Q: What does r2SCAN+rVV10 give for Mg2In2S5 in P-3m1?
A: The elastic constant (C11) is 96.6 GPa, the elastic constant (C12) is 39.5 GPa, the elastic constant (C13) is 18.8 GPa, the elastic constant (C33) is 59.7 GPa, the elastic constant (C44) is 12.4 GPa and the elastic constant (C14) is 4.8 GPa.

Q: What does r²SCAN give for YbAg3P2S8 in C2/c?
A: The states at Fermi level with spin-orbit coupling is 0.59 per eV per atom.